Calculated properties

GGA-PBEsol gives Ag4Si2TeSSe4 [Cm] (1 + 1 superlattice) an E_onset (α = 10 μm⁻¹) of 1.777 eV, a reflectance R at λ = 589 nm of 34.03 %, a refractive index at a wavelength of 589 nm of 3.581, an extinction coefficient at 589 nm of 0.853, a refractive index at a wavelength of 193 nm of 1.851 and an extinction coefficient at 193 nm of 1.786.